Computed values

[scalar-relativistic r²SCAN] free pair of neutral manganese and molybdenum atoms, projectile: Mn, target: Mo at rest, energy: lab frame, scattering: classical, potential: repulsive part, state: lowest found (remark: not checked against measurements): nuclear stopping cross-section Sn(E) at E = 157 eV = 256 eV Å², nuclear stopping cross-section Sn(E) at E = 472 eV = 505 eV Å², nuclear stopping cross-section Sn(E) at E = 1573 eV = 979 eV Å², nuclear stopping cross-section Sn(E) at E = 4718 eV = 1540 eV Å²
[RPBE//r²SCAN+rVV10] amorphous AlF3, reaction AlI* + 2 F* → Al vacancy + AlF2I(g) at a top Al atom (originally bonded to 5 F), 1.39 nm² cell (remark: not checked against measurements; one site of one small amorphous model): energy required for desorption of the etch product = 2.20 eV
[rev-vdW-DF2] elementary step SiCl2F* + * → SiCl2* + F* on tetragonal MoSi2(112) with Si termination (remark: this method missed its lab check; the saddle has no imaginary mode on a rigid slab): forward activation barrier from the adsorbed reactant = 0.42 eV
[CCSD(T)//ωB97X-D3(BJ)] the gas-phase dissociative ionization e⁻ + InH3(CO) → InH3 + CO⁺ + 2 e⁻ (remark: not checked against measurements): thermochemical threshold at 0 K = 14.22 eV